When the (11-20) surface of La2AgCuSi2 (P-6m2) (8.5 Å film) is calculated with GGA-PBEsol, the work function Φ is 3.45 eV.